[rev-vdW-DF2//r²SCAN+rVV10] model SiOCH: methylated a-SiO2, 2.8 Si-CH3 nm⁻², 1.4 OH nm⁻², reaction O-[C3H9Si]* + Ru(acac)3 → O-Ru(acac)2* + [C3H9Si]acac (Ru(acac)3 = tris(acetylacetonato)ruthenium) at a full inhibitor layer of (dimethylamino)trimethylsilane (bound by SiMe3(NMe2) + H* → SiC3H9* + C2H7N; 0.7 per nm²), supercell area of 1.45 nm² (remark: not checked against measurements; one patch of a glass that a learned potential made; the slab may have a lower form): final-state energy with products adsorbed, relative to reactants at infinite separation = 1.15 eV, reaction energy from the separated reactants to the separated products = 1.98 eV